{"compound": "reaction of Ge(OH)F₂–OGe(OH)₃ (model compound for GeO₂) with HF and the H₃O⁺ ion that cleaves the Ge–O linkage in water", "system": "associative reaction path, 1 M etchant as a preformed complex, 3 added explicit waters", "method": "LC-ωPBE-D3(BJ)/SMD//B3LYP-D4", "remark": "this method missed its lab check; in ωB97M-V/SMD it lies below a neighboring minimum, so is no barrier from that side", "G(TS1) − G(separated reactants) for Ge–F bond formation with H transfer at 25 °C [kJ/mol]": 30.3, "ΔG(separated reactants → H-transfer TS3) at 25 °C [kJ/mol]": -14.9}
{"compound": "polar orthorhombic (space group No. 29) ZrO₂ co-substituted with Al (3.12% of cation sites) and Sc (3.12% of cation sites) plus compensating O-site vacancies (1.56% of O sites)", "system": "stress-free, single Zr₃₀AlScO₆₃ special quasirandom structure, collective polarization reversal through the Pbcm intermediate with oxygen crossing the cation planes", "method": "r²SCAN+rVV10", "remark": "not checked against measurements", "energy barrier to polarisation reversal, ΔE_b [meV per formula unit]": 116.7, "energy difference between the reversed and initial states at fixed dopant positions [meV per formula unit]": 2.5, "spontaneous polarization P_s (half the switched charge along c) [μC cm⁻²]": 68.3}
{"compound": "Li adatom on a free-standing 1T-HfS₂ monolayer containing a single top-layer S vacancy", "method": "r²SCAN+rVV10", "remark": "this method missed its lab check; a site away from the opening is lower", "adsorption energy at the most stable site, relative to the isolated atom (positive = bound) [eV]": 2.58, "formation energy at the most stable site, referenced to bulk Li [eV]": -0.96, "energy at the most stable site relative to an adatom on the pristine sheet [eV]": 0.25}
{"compound": "gaseous NbF5(AsH3)", "system": "name: (arsine)pentafluoroniobium", "method": "ωB97M-V without VV10//ωB97X-D3(BJ)", "remark": "not checked against measurements", "static isotropic electronic polarizability α_iso [Å3]": 11.1}